DFT results

## unsupported (100) nanosheet comprising 6 cationic layers of antipolar Pbca-HfO2, indexing cell 10.0 Å × 5.2 Å × 5.0 Å, H2O uptake of 3 per 26 Å² per side
PBEsol on r²SCAN+rVV10 geometries results
remark: not checked against measurements
energy with respect to the bulk monoclinic (P21/c) phase and isolated H2O at 0 K: -107.1 meV per cation
total energy of the corresponding bulk phase relative to the bulk m-phase (P21/c): 42.3 meV per cation

## P substituting for one Si atom in the outermost atomic layer of Si-terminated ZrSi2(021), axes c < a < b
BEEF-vdW on rescaled rev-vdW-DF2 geometries results
remark: the same calculation in rev-vdW-DF2 missed its lab check on pure metals
substitutional impurity formation energy (μ_P set by gaseous PH3 minus 3/2 H2, μ_Si by bulk solid Si): -1.41 eV
segregation energy relative to the equivalent site 5.6 Å below the surface (negative if this site is favored): -0.91 eV

## gas-phase reaction CoCp(CO)(OH2) → CoCp(CO) + H2O
a collision-limit estimate on CCSD(T)//PBE0-D3(BJ) results
remark: not checked against measurements; a ground state's spin is unsure; a large T1 diagnostic; at the collision or kT/h limit
log10 k_∞ (s⁻¹), upper bound, 200 °C: 13.0

## multilayer MoSe2 with 4 layers ordered AbA, BcB, AbA, BaB from the bottom up, registry given bottom first, anions in caps
r²SCAN+rVV10 results
remark: not checked against measurements
CBM weight on layer 1 from the bottom: 10 %
CBM weight on layer 2 from the bottom: 25 %
CBM weight on layer 3 from the bottom: 43 %
CBM weight on layer 4 from the bottom: 22 %